Mn3Ag2Cu5 in P4/mmm by DFT (PBEsol) → mean atomic volume 13 Å3/atom
Na2H8AsPO10 in Pm, P = 3 GPa by r2SCAN meta-GGA → conduction-band effective mass 0.66 m₀